r2SCAN gives the (001) face of Sr5Rh14B10 [#69] (terminated by 3 Rh over 2 B and Sr) a work function of 4.22 eV. r²SCAN with HSE06 band edges gives silicon on the tantalum site (Si_{Ta}) in Sr3Ta6Si4O26 [#189] (remark: further charges may be stable) a FWHM at 300 K of the luminescence from electron capture by a centre of charge 0 of 0.82 eV. HSE06 gives a selenium–nickel defect pair (Se_{Si}–Ni_{i}) in diamond cubic silicon a total magnetization for charge state q = +2 of 0 μB, a total magnetization for charge state q = +1 of 1 μB and a total magnetization for charge state q = 0 of 0 μB. r2SCAN gives the (111) surface of CaF2 [Fm-3m] (ending in F over Ca) an out-of-plane displacement of outer fluorine atoms (positive away from the slab centre) of 0.00 Å. r2SCAN predicts that the (11-20) face of Nd3MnAlS7 [#173] (terminated by Nd over NdS2) has an out-of-plane displacement of outer neodymium atoms (positive away from the slab centre) of -0.43 Å. r²SCAN+rVV10 predicts that the (001) face of Pb3SnTe4 [#123] (terminated by PbTe over PbTe and SnTe and, on the other side, terminated by PbTe over SnTe) has a mean surface energy γ of 0.34 J/m2 and a tensile surface stress averaged over both faces and all in-plane directions of 0.1 N/m. r2SCAN predicts that the (101) face of δ′-dititanium nitride [#141] (terminated by Ti over TiN) has a work function of 2.85 eV. r2SCAN gives the (11-1) surface of Cu2Ga2SeS3 [C2] (ending in CuGaSeS over GaS2, from the bulk band edges) a conduction band minimum below the vacuum level of 4.20 eV.